| crystal | symmetry | functional | remark | ΔEf [eV/atom] |
|---|---|---|---|---|
| Zr2NbCo2 | Immm | GGA-PBEsol | - | -0.27 |
| MgY2 | P4/mmm | GGA-PBEsol | - | -0.05 |
| Hf2ZrCN2 | I4/mmm | DFT-LDA | doubtful: it includes the strain energy of another functional's geometry | -1.81 |
| TiNb2Ru5Al2 | P4/mmm | r²SCAN+SOC | - | -0.64 |
| CaMg3Ge8 | R-3m | r2SCAN meta-GGA | - | -0.17 |
| Ca2Bi2O7 | C2/m | GGA-PBEsol | - | -1.64 |
| Hf3TiC4 | Pmmm | HSE06 hybrid DFT | doubtful: it includes the strain energy of another functional's geometry | -1.04 |
| CaLaNi2Si4 | Amm2 | GGA-PBEsol | - | -0.76 |
| Na3Eu2BiS6 | C2/m | r2SCAN meta-GGA | - | -1.52 |
| CaPtIn2 | Cmcm | PET-OMat-S (machine-learned potential) | - | -0.69 |
| MgHfPd2 | P4/mmm | GGA-PBEsol | - | -0.69 |
| PdPbF6 | R-3 | r²SCAN+rVV10 | - | -1.94 |
| Sn3Se4 | C2/m | HSE06 hybrid DFT | - | -0.34 |
| TaTiGe | P-62m | MACE-MPA-0 (machine-learned potential) | - | -0.50 |
| Cu5Ge | C2/m | BLYP | - | 0.08 |
| ScHfRh2 | Fm-3m | HSE06 hybrid DFT | - | -1.13 |